First-principles data

compound & case & method & remark & isotropic ⁹¹Zr hyperfine coupling a [MHz] \\
\hline
m-zirconium dioxide & gallium–vacancy complex ($\mathrm{Ga_{Zr}}$–$\mathrm{V_{O}}$), charge -2, spin 1/2, on the O site with 3 Zr at a mean 2.09 Å, about C1 symmetry, nucleus: Zr with 7 O at 2.05 to 2.28 Å, 3.38 Å from the atom with the most spin & PBEsol on HSE06 geometries & hardly checked against measurements for such a metal; much of the isotropic part may be the PAW potential's error; the isotropic part is numerically unsure by about 3 MHz; the orbital term is left out, and may be large; the isotropic part lacks core polarization & 6.75 \\